DFT results

According to r²SCAN, K₃Y(BO₃)₂ (space group Pnnm) has a Frohlich constant for electrons of 3.28, a stabilisation energy of the electron polaron of 186 meV, an electron polaron effective mass of 1.2 m_e, a hole–LO-phonon Fröhlich coupling α_h of 6.85 and an average energy of the polar longitudinal-optic modes of 53 meV.
At the r²SCAN level, LaZrO₂N (space group Pnma) shows a Frohlich constant for electrons of 1.65, a stabilisation energy of the electron polaron of 117 meV, an electron polaron effective mass of 0.82 m_e and an average energy of the polar longitudinal-optic modes of 70 meV.